compound  symmetry  functional  remark  formation energy referenced to the Pm-3m phases of Na4Br3I and Ag4Br3I [meV atom⁻¹]
ordered NaAgBr1.5I0.5  P4/mmm  LDA  doubtful: the cell and its end members may not have kept one structure  23.48